{"formula": "amorphous Si3N4 surface terminated with 4.3 NH2 and 4.3 NH per nm²", "case": "etch step (*N)3SiF + HF(g) + NH3(g) → (*N)2SiF2 + *NH + NH3(g) (HF breaking the Si-N back bond, with NH3 as the proton's relay), at the Si that starts bonded to F at 1.61, N at 1.74, N at 1.74 and N at 1.75 Å, whose 1.74 Å bond breaks, 1.16 nm² cell", "xc": "rev-vdW-DF2//r2SCAN+rVV10", "remark": "r2SCAN+rVV10 missed its lab check on barriers; a higher saddle may lie on the way; its edge-sharing tetrahedra may be unusually reactive; one patch of a glass that a learned potential made; one site of one small amorphous model; the surface is metastable, as it has a lower form", "E_act (adsorbed reactants → TS) [eV]": 2.23, "barrier height relative to the separated reactants [eV]": 0.83, "backward barrier from the surface-bound products [eV]": 2.08}
{"formula": "amorphous In-Ga-Zn oxide (In:Ga:Zn = 2:3:1)", "case": "O atom (neighbours Ga at 1.84 Å (which has 4 O), Ga at 1.90 Å (5 O), Ga at 2.16 Å (4 O), Ga at 2.25 Å (5 O); 2.34 Å from the defect) at an O vacancy (charge +1; the missing O was bonded to 1 In, 2 Ga and 1 Zn; nearest metals Ga at 1.8 Å, Ga at 2.3 Å, In at 2.3 Å, Zn at 2.8 Å and Ga at 3.4 Å)", "xc": "LAK on r2SCAN geometries", "remark": "a learned potential made the glass; this form is never the stable one in HSE06", "integrated s spin density within the atom's PAW sphere [electrons]": 0.006, "l = 1 projected spin population in the atom's PAW augmentation sphere [electrons]": 0.048}